Calculated properties

At the r2SCAN+U level, Ba3Cr4SbP8O32 (P1, No. 1) shows a D_calc of 3.92 g/cm³ and a signed distance to the hull of all other phases (positive above) of 58 meV/atom. According to r2SCAN, Na6Ag7 (R-3m) has a D_calc of 5.20 g/cm³, a signed distance to the hull of all other phases (positive above) of 17 meV/atom, a cohesion energy of 2.08 eV/atom and a DOS at E_F of 0.30 per eV per atom. According to r2SCAN, Ag2GeS3 (Cmc21, No. 36) has a D_calc of 4.76 g/cm³, a signed distance to the hull of all other phases (positive above) of 5 meV/atom and a cohesion energy of 3.38 eV/atom. As measured, it has a density of 4.828 g/cm³ (orthorhombic, calculated from lattice parameters, X-ray). According to r2SCAN, BaLi2P2 (I4/mmm, No. 139) has a D_calc of 3.54 g/cm³, a signed distance to the hull of all other phases (positive above) of -22 meV/atom and a cohesion energy of 3.39 eV/atom. According to r2SCAN+rVV10, Cs2Th3Te6 (C2/m) has a D_calc of 6.08 g/cm³, a signed distance to the hull of all other phases (positive above) of 44 meV/atom, a cohesion energy of 4.64 eV/atom and a DOS at E_F of 0.64 per eV per atom. At the r2SCAN level, Ca3Ru4Ge4 (I-43m) shows a D_calc of 6.27 g/cm³, a signed distance to the hull of all other phases (positive above) of 24 meV/atom, a cohesion energy of 4.83 eV/atom and a DOS at E_F of 0.35 per eV per atom. According to r2SCAN+rVV10, alpha-boron (R-3m, No. 166) has a D_calc of 2.49 g/cm³, a signed distance to the hull of all other phases (positive above) of 0 meV/atom and a cohesion energy of 6.30 eV/atom. Measurements on B (phase not stated) find a density of 2.34 g/cm³ (298 K) and a cohesive energy of 565 kJ/mol (atomisation enthalpy at 298 K). At the optB86b-vdW level, CuSbTe (C2/m) shows a D_calc of 6.26 g/cm³, a signed distance to the hull of all other phases (positive above) of 127 meV/atom and a DOS at E_F of 0.16 per eV per atom. At the r2SCAN level, WTaSi4 (P4/mmm, No. 123) shows a D_calc of 9.48 g/cm³, a cohesion energy of 6.11 eV/atom and a DOS at E_F of 0.179 per eV per atom. At the r2SCAN level, V2Nb2BaO11 (R-3m, No. 166) shows a D_calc of 3.96 g/cm³, a signed distance to the hull of all other phases (positive above) of -17 meV/atom and a cohesion energy of 6.35 eV/atom. According to r2SCAN, Zr4GaN3 (P63/mmc, No. 194) has a D_calc of 7.03 g/cm³, a signed distance to the hull of all other phases (positive above) of 33 meV/atom, a cohesion energy of 6.61 eV/atom and a DOS at E_F of 0.24 per eV per atom. According to r2SCAN+rVV10, Ni3Te2 (P21/m, No. 11) has a D_calc of 8.44 g/cm³, a signed distance to the hull of all other phases (positive above) of 9 meV/atom, a cohesion energy of 4.11 eV/atom and a DOS at E_F of 0.77 per eV per atom. According to r2SCAN+U, VFe15Rb16F48 (Fmmm, No. 69) has a D_calc of 4.51 g/cm³ and a signed distance to the hull of all other phases (positive above) of 2 meV/atom. According to r2SCAN, Ir2Tm3Si3 (Cmcm, No. 63) has a D_calc of 10.96 g/cm³, a signed distance to the hull of all other phases (positive above) of 12 meV/atom and a DOS at E_F of 0.33 per eV per atom. According to r2SCAN, Al8Pt6Mg (R-3, No. 148) has a D_calc of 9.66 g/cm³, a signed distance to the hull of all other phases (positive above) of 6 meV/atom, a cohesion energy of 5.35 eV/atom and a DOS at E_F of 0.21 per eV per atom. According to r2SCAN, Pd32C (Pm-3m, No. 221) (spin polarization neglected) has a D_calc of 11.68 g/cm³, a cohesion energy of 4.18 eV/atom and a DOS at E_F of 1.826 per eV per atom.